First-principles data

1. an interstitial O2 molecule in amorphous In-Ga-Zn oxide (In:Ga:Zn = 1:1:2), at a site beside a void where it rests at charge 0 as a triplet O2 molecule, with O bonded to no metal, and O bonded to no metal, Fermi level at the conduction band minimum, against O2 gas: DD-PBE0 (remark: a learned potential made the glass; not checked against measurements, and a related check on crystals missed; without dispersion; one site in one model) energy of formation for charge state 0 1.25 eV, energy of formation for charge state -1 0.27 eV, energy of formation for charge state -2 -0.20 eV
2. glassy SiO2, one Ar atom, one amorphous cell, at its Si9O9 ring bottleneck, nearest atom 2.18 Å from the center in the gas-free matrix, minimum penetrant–matrix distance Ar–O 2.61 Å: transition-state theory on r2SCAN+rVV10 (remark: not checked against measurements; a learned potential made the glass; uncertain by an order of magnitude or more) cell-specific log10 permeability (mol/(m s Pa), dilute gas, T = 25 °C) -34.0, cell-specific log10 permeability (mol/(m s Pa), dilute gas, T = 200 °C) -26.6, cell-specific log10 permeability (mol/(m s Pa), dilute gas, T = 400 °C) -22.9, cell-specific log10 permeability (mol/(m s Pa), dilute gas, T = 900 °C) -19.1
3. Σ29 (423)[11-2] symmetric tilt grain boundary in bcc Nb: RPBE (remark: not checked against measurements) ideal work of separation 3.34 J/m2
4. amorphous Si2N2O surface model with NH2, OH and NH groups at respective areal densities of 1.7, 3.4 and 3.4 nm⁻², reaction N-H* + PCl3 → N-PCl2* + HCl, slab cell with a surface area of 1.18 nm²: optB88-vdW//r2SCAN+rVV10 (remark: not checked against measurements; its edge-sharing tetrahedra may be unusually reactive; one patch of a glass that a learned potential made; the adsorbed by-product has given its proton to another atom; the slab has a lower form) energy of the adsorbed products relative to the separated reactants -0.99 eV, ΔE_des (gaseous product) 0.76 eV
5. O-site vacancy in amorphous quaternary In–Ga–Zn–O, In:Ga:Zn = 1:1:4, 156-atom cell, configuration 6: HSE06 (relaxed in HSE06) (remark: a learned potential made the glass; not checked against measurements; the RPA puts such levels lower in energy) energy separation EC − ET for the +2/0 transition between the lowest-energy sites of the two charge states -0.29 eV
6. polar orthorhombic (Pca21) ZrO2 with La on 6.25% of the cation sites, Ti on 3.12% of the cation sites and compensating vacancies on 1.56% of the O sites, stress-free, one quasi-random Zr29La2TiO63 cell: r²SCAN mean static dielectric constant at fixed strain 28.4, low-frequency dielectric constant along [100], the long axis, at constant strain 23.5, b-axis static k value at fixed strain 29.8, static dielectric constant along the polar c axis at fixed strain 32.0
7. a polycrystalline fcc Ag interconnect line with a 1 nm nonconducting liner, trench twice as deep as wide, 295 K, diffuse walls, no grain boundaries: LAK + a Boltzmann-Landauer line model (remark: not checked against measurements; some of the line model's inputs missed their lab checks) linear resistance (R per unit length) of the line in a 12 nm wide trench 360 Ω/μm
8. RhCl(PF3)2 adsorbed on H-precovered Rh(111) with 5.1 H atoms per nm², lateral cell area: 1.57 nm²: RPBE//rev-vdW-DF2 (remark: the same calculation in rev-vdW-DF2 missed its lab check on clean surfaces; it may split as it lands) E_ads (negative if bound) -1.34 eV, change in adsorption energy relative to the clean surface (positive = weaker binding) 0.14 eV
9. Zn(C2H5)2F adsorbed on the Ru(0001) surface: rev-vdW-DF2 (remark: this method missed its lab check; some starts fell apart, so it may be short-lived) formation energy relative to Zn(s), CH4(g), HF(g) and H2(g) 1.57 eV
10. O vacancy near the SiO2/4H-SiC(11-20) interface, 0.6 Å deep in the a-SiO2 layer measured from interface 2, bonded to 1 C and 1 Si: TASK (remark: one site in one model; shallow levels aren't counted) favored charge state with the Fermi energy at the 4H-SiC VBM 1 e, equilibrium charge state at EF = EC in 4H-SiC 0.00 e
11. NH2O⁻-induced splitting of the Si–N bond of the water-solvated silicon nitride cluster Si(NHSiH3)2F-NHSiH3, plus 3 explicit H2O, etchant conc. 1 M, proceeding associatively: LC-ωPBE-D3(BJ)/SMD//B3LYP-D4 (remark: this method missed its lab check; the change with temperature is unreliable; ωB97M-V's Si-N barriers are far below those from measured etch rates) per-bond log10 TST rate (rate in s⁻¹) for 1 M etchant at T = 80 °C 3.4
12. gaseous [AlBr3]2, name: aluminium tribromide dimer: r2SCAN-D4//ωB97X-D3(BJ) (remark: this method's mean absolute error is over its lab check's limit) vertical ionization energy 9.63 eV
13. Cu at the coincidence interface of Ru(0001) with TiN(001), one solute atom per 1.01 nm², matched at 16:11 surface cells, rotated by 4.3°, TiN strained by 3.1% and -0.2%: GGA-PBEsol (remark: the same calculation in r2SCAN missed its lab check; an idealized interface, with no sites tried inside the TiN) change in Griffith work of interfacial separation per solute atom (Rice-Wang, negative if embrittling), solute on the TiN fracture surface 2.59 eV
14. amorphous In-Ga-Zn-O (In:Ga:Zn = 1:3:2), O atom (bonded to 1 Ga and 2 Zn; 2.77 Å from the defect) at an O vacancy holding two H (charge 0; as two H on metals; the missing O was bonded to 2 Ga and 1 Zn; nearest metals Ga at 1.9 Å, Ga at 2.0 Å, Zn at 2.2 Å, Ga at 3.1 Å and Ga at 3.2 Å): HSE06 on r2SCAN geometries (remark: such values missed their lab check; a learned potential made the glass) ¹⁷O quadrupole coupling C_Q (eQV_zz/h) 5.45 MHz
15. Cl-terminated Si0.5Ge0.5(100)-(2×1) (one Cl per dimer atom), one impact of a neutral 25 eV Ar atom, incident along the normal, aimed at a point 0.1 Å from the middle of the widest gap between the top atoms, on a line that passes 1.85 Å from Ge 1.2 Å below the top and 0.23 Å from Ge 2.5 Å below the top, slab at 0 K: RPBE on r2SCAN geometries (remark: not checked against measurements; one trajectory, not a mean) reaction energy for initial slab + free projectile → relaxed slab + outgoing species at rest 5.75 eV
16. amorphous In-Ga-Zn oxide (In:Ga:Zn = 4:1:1), Ga atom (bonded to 5 O; 3.87 Å from the defect) at an O vacancy (charge +2; the missing O was bonded to 3 In and 1 Zn; nearest metals In at 2.3 Å, In at 2.4 Å, In at 2.4 Å, Zn at 2.7 Å and Ga at 3.6 Å): LAK on r2SCAN geometries (remark: such values missed their lab check; a learned potential made the glass; includes a lasting rearrangement of the glass) C_Q(⁷¹Ga) -11.8 MHz
17. isolated neutral Rb–Cd atom pair, most stable electronic state found within the spin-unrestricted approach: scalar-relativistic r2SCAN spin-squared expectation value ⟨S²⟩ at 2.2 Å 0.76, spin-squared expectation value ⟨S²⟩ at 2.4 Å 0.76, spin-squared expectation value ⟨S²⟩ at 2.6 Å 0.75, spin-squared expectation value ⟨S²⟩ at 2.8 Å 0.76, spin-squared expectation value ⟨S²⟩ at 3 Å 0.76, spin-squared expectation value ⟨S²⟩ at 3.25 Å 0.76
18. Mo(HN(CH3)2)(N(CH3)2)2N adsorbed on Mo/N-terminated β-Mo2N(001): RPBE//rev-vdW-DF2 (remark: the same calculation in rev-vdW-DF2 missed its lab check) formation energy relative to Mo(s), CH4(g), NH3(g) and H2(g) 6.39 eV
19. thermal ALD of RuAl on Al-terminated RuAl(100) from Ru(tmm)(CO)3, then Al(C2H5)3, doses: 10 Pa for 2 s then 100 Pa for 10 s, with 5 s purges, tmm: trimethylenemethane: a mean-field microkinetic model on r2SCAN+rVV10//rev-vdW-DF2 (worse than guessing on published processes) (remark: this model missed its lab check; growth from the precursor alone may be false; the model has no sink for the precursor's carbon, so any that stays limits growth; no growth of RuAl, with solid Al2O3 favoured; that may be false, as this functional puts deposition too far uphill; the co-reactant alone keeps depositing its own metal; not yet steady) net GPC (Al, 300 °C) 0.23 atoms/nm², net GPC (Ru, 300 °C) 0.0067 atoms/nm²
20. HfO2 (Pca21), vacancy-vacancy pair (V_Hf–V_O), charge -3, spin 1/2, on the O site with 3 Hf at a mean 2.10 Å, about C1 symmetry, nucleus: O with 2 Hf at 1.93 to 1.99 Å, 3.16 Å from the atom with the most spin: r2SCAN on HSE06 geometries (remark: the electron may be partly the host's own) CQ(¹⁷O) -0.92 MHz, ∫(ρ↑ − ρ↓) dV over the atom's Voronoi cell 0.036 electrons
21. non-crystalline Rh65O35, quenched from the melt: r2SCAN on PBEsol geometries (remark: a learned potential made the glass) approximate rhodium share of the summed partial densities of states at the Fermi energy 92 %, approximate oxygen share of the summed partial densities of states at the Fermi energy 8 %
22. polar Pca2₁ HfO2 with cation-site Al and anion-site F fractions of 6.25% and 3.12% respectively, zero stress, single Hf30Al2O62F2 SQS, homogeneous polarization switching via the tetragonal phase: r2SCAN+rVV10 (remark: the tetragonal structure is distorted) mean anion travel with respect to the cation sublattice 0.517 Å, effective charge per anion over the polarisation reversal path -1.88 e
23. SiBrI2(a) → SiBrI(a) + I(a) step on the C49-TiSi2(021) slab terminated by Si (bulk cell with a < c < b): RPBE//rev-vdW-DF2 (remark: not checked against measurements; the surface itself rearranges; an adsorbate has partly split) reaction energy at infinite separation of the adsorbed species -0.73 eV
24. interstitial H in amorphous In-Ga-Zn oxide (In:Ga:Zn = 5:1:3), mean over sites: HSE (remark: a learned potential made the glass; not checked against measurements; leaves out levels buried in the valence band, so may be too shallow; some of its traps are shallow in r2SCAN, and may ionise in a larger cell) filled Kohn-Sham defect level relative to the conduction band minimum (charge -1, as a hydroxyl beside two trapped electrons) -0.53 eV
25. hydrogen interstitial close to the amorphous Al2O3/amorphous InGaZn4O7 interface, 1.7 Å from interface 2 in a-InGaZn4O7, bonded to 1 O for q = +1 and to 2 Zn for q = -1, EF at the VBM of a-InGaZn4O7, relative to H2 molecules: r²SCAN (remark: one site in one model; its depth differs with its charge; not checked against measurements) formation energy for a defect charge of +1 -1.94 eV
26. OH on Si-terminated hexagonal MoSi2(10-11): optB88-vdW//rev-vdW-DF2 (remark: the same calculation in rev-vdW-DF2 missed its lab check) formation energy referenced to gas-phase H2O and H2 -1.22 eV
27. CaF2 (Fm-3m), C1 (fluorite) structure, fully relaxed tensile deformation in the [110] direction: GGA-PBEsol (remark: past the first instability in r2SCAN) tensile stress (true) at 27.5% extension 11.5 GPa, tensile stress (true) at 30% extension 11.3 GPa
28. gaseous Hf(NH2)2(NMe2)2, name: diamidobis(dimethylamido)hafnium: ωB97M-V without VV10//ωB97X-D3(BJ) (remark: not checked against measurements) mean static electronic polarizability ⟨α⟩ 19.6 Å3
29. Mo(C6H6)2 adsorbate on the clean (0001) surface of cobalt, not dissociated, surface concentration 1.19E14 cm-2: r2SCAN+rVV10 (remark: partly dissociated, with a bond stretched by over 18%) surface deformation energy 0.32 eV, adsorbate strain energy (distortion/interaction analysis) 6.35 eV, interaction energy of adsorbate and substrate frozen in their adsorbed geometries -8.29 eV, nonlocal dispersion contribution to the adsorption energy -1.28 eV
30. CsCl-type TlY, structure optimized with r2SCAN: r2SCAN+SOC + Boltzmann transport with a constant mean free path (remark: not checked against measurements) transverse orbital magnetoresistance Δρ/ρ at Bλ = 100 T nm (averaged over three axes) 0.74 %, transverse orbital magnetoresistance Δρ/ρ at Bλ = 1000 T nm (averaged over three axes) 40 %, longitudinal orbital MR (three-axis average, field × mean free path = 100 T nm) 0.42 %, longitudinal orbital MR (three-axis average, field × mean free path = 1000 T nm) 18 %
31. wurtzite-type Al0.67Sc0.33N with boron substituted on 16.7% of the cation sites, (0001) film, -3% biaxial strain, one Al24Sc16B8N48 SQS: r²SCAN (remark: not checked against measurements) cell length a 3.124 Å, unit-cell dimension along the c axis 5.016 Å
32. Cl on H-saturated Si(100)-2×1 (one H per dimer atom), θ = 0.85 nm⁻²: r2SCAN+rVV10 (remark: a bond of the surface opens; some Bader basins are ill defined) Bader charge on the adsorbate (net, positive for electron loss) -0.79 e